Ta$_3$WGe$_3$ (space group R3m)
functional: r2SCAN meta-GGA
remark: doubtful
D(E) averaged from about 0.2 eV below to about 0.2 eV above E$_F$: 0.797 states/eV per atom

Ti$_2$Ag$_3$ (space group I4/mmm), at 15 GPa
functional: r2SCAN meta-GGA
D(E) averaged from about 0.2 eV below to about 0.2 eV above E$_F$: 0.579 states/eV per atom
spin polarization P close to the Fermi level: 0.62 %
highest spin magnetic moment among all atomic sites: 0.834 μ_B

Cu$_2$MnGeS$_2$Te$_2$ (space group C2)
functional: DFT (PBEsol)
D(E) averaged from about 0.2 eV below to about 0.2 eV above E$_F$: 0.220 states/eV per atom
spin polarization P close to the Fermi level: 19.05 %
highest spin magnetic moment among all atomic sites: 3.965 μ_B

Ca$_2$AgHgAs$_2$ (space group P$\bar{6}$m2), on the lattice of Ca2AgAuAs2
functional: r2SCAN meta-GGA
D(E) averaged from about 0.2 eV below to about 0.2 eV above E$_F$: 0.485 states/eV per atom

Ru$_2$Co$_5$Ni (space group I4/mmm)
functional: DFT (PBEsol)
D(E) averaged from about 0.2 eV below to about 0.2 eV above E$_F$: 1.422 states/eV per atom
spin polarization P close to the Fermi level: 1.45 %
highest spin magnetic moment among all atomic sites: 0.970 μ_B
E$_{MCA}$ (positive: easy axis, negative: easy plane): -0.017 meV per atom
magnetocrystalline anisotropy energy density (positive for an easy axis): -0.254 MJ/m³
orbital magnetic moment of the most magnetic element: 0.038 μ_B

ZrAu$_4$ (space group I4/m), +1% biaxial strain in the (001) plane
functional: DFT-LDA
D(E) averaged from about 0.2 eV below to about 0.2 eV above E$_F$: 0.381 states/eV per atom

Zn$_3$NbAu$_4$ (space group P4/mmm)
functional: r2SCAN meta-GGA
D(E) averaged from about 0.2 eV below to about 0.2 eV above E$_F$: 0.375 states/eV per atom
Hill-averaged shear modulus G$_H$: 40.82 GPa
E$_{VRH}$: 112.2 GPa
c$_{11}$: 180.8 GPa
c$_{12}$: 132.8 GPa
c$_{13}$: 135.5 GPa

Pb$_2$HgSe$_3$ (space group Immm)
functional: BLYP
D(E) averaged from about 0.2 eV below to about 0.2 eV above E$_F$: 0.155 states/eV per atom

PdPbI$_6$ (space group R$\bar{3}$m), +1.5% biaxial strain in the (0001) plane, other dimensions held
functional: r²SCAN-L
remark: doubtful: the average over energy may be far from the value at the Fermi level itself, and can even change the other way
D(E) averaged from about 0.2 eV below to about 0.2 eV above E$_F$: 0.510 states/eV per atom

MoAgCl$_6$ (space group R$\bar{3}$), -1% uniaxial strain along [1-100]
functional: DFT (PBEsol)
D(E) averaged from about 0.2 eV below to about 0.2 eV above E$_F$: 0.555 states/eV per atom
spin polarization P close to the Fermi level: 96.86 %
highest spin magnetic moment among all atomic sites: 0.743 μ_B
strain energy: 0.193 meV per atom
uniaxial tensile stress (negative in compression): -0.305 GPa

KLaAs (space group Imm2), at 4 GPa
functional: r2SCAN meta-GGA
D(E) averaged from about 0.2 eV below to about 0.2 eV above E$_F$: 0.486 states/eV per atom

TiVCr2N4 (space group Pmm2), at 4.5 GPa
functional: DFT (PBEsol)
remark: doubtful
D(E) averaged from about 0.2 eV below to about 0.2 eV above E$_F$: 0.453 states/eV per atom
spin polarization P close to the Fermi level: -41.71 %
highest spin magnetic moment among all atomic sites: 2.126 μ_B

Rh3AgCu2Al2 (space group Pmmm), +1.6% uniaxial strain along [010], other dimensions held
functional: AM05
D(E) averaged from about 0.2 eV below to about 0.2 eV above E$_F$: 0.378 states/eV per atom

GdO$_2$ (space group P4$_2$/mnm)
functional: PBEsol+SOC
D(E) averaged from about 0.2 eV below to about 0.2 eV above E$_F$: 0.852 states/eV per atom
highest spin magnetic moment among all atomic sites: 6.532 μ_B
largest single-atom μ$_{orb}$ (magnitude): 0.038 μ_B
E − E(C2/m): 373.2 meV per atom

CrCu$_5$ (space group Cmmm)
functional: r²SCAN+rVV10
D(E) averaged from about 0.2 eV below to about 0.2 eV above E$_F$: 0.402 states/eV per atom
spin polarization P close to the Fermi level: -4.72 %
highest spin magnetic moment among all atomic sites: 3.575 μ_B

UNi4In (space group F-43m), +1.5% uniaxial strain along [110]
functional: DFT-LDA
D(E) averaged from about 0.2 eV below to about 0.2 eV above E$_F$: 1.550 states/eV per atom
highest spin magnetic moment among all atomic sites: 0.000 μ_B